Computed values

With r²SCAN, we obtain for Ag0.75Au0.25 (fcc, random solid solution) a mean Bader charge of Au of -0.27 e and a mean Bader charge of Ag of 0.09 e.